Within DFT-HSE06, PbSn2HgSe4 in Imma (Imma order with 62% unlike pairs) (remark: doubtful: it includes the strain energy of another functional's geometry) is found to have a ΔE_f of -0.36 eV/atom.

intermetallic Hf2CuCo3 in P63/mmc was studied in DFT-HSE06 (remark: doubtful: it includes the strain energy of another functional's geometry), where its ΔE_f equals -0.20 eV/atom.

TiPtS3Se in Pm was studied in r²SCAN+rVV10, where its ΔE_f equals -0.97 eV/atom.

intermetallic GdNi4Ga2Al in R-3m was studied in DFT-r2SCAN, where its ΔE_f equals -0.50 eV/atom.

ScRhPtSn in I-4m2 was studied in DFT-PBEsol, where its ΔE_f equals -0.90 eV/atom.

LiAgHgSnS3Te in Cc was studied in DFT-PBEsol, where its ΔE_f equals -0.37 eV/atom.

Within DFT-PBEsol, VIr in Pm-3m is found to have a ΔE_f of -0.20 eV/atom.

Within DFT-PBEsol, Li2GeBr4 in I4/mmm is found to have a ΔE_f of -1.06 eV/atom.

CsGaTe2 (cesium gallium telluride) in Ama2 was studied in DFT-HSE06, where its ΔE_f equals -0.84 eV/atom.

Within rev-vdW-DF2, WMo2S2Te4 in P3m1 is found to have a ΔE_f of -0.41 eV/atom.

Within PET-MAD-S 1.6 (machine-learned potential), HfPd9Si2 in P4/mmm is found to have a ΔE_f of -0.57 eV/atom.

BaRh3Pb2 in P6/mmm was studied in RPA@r²SCAN, where its ΔE_f equals -0.29 eV/atom.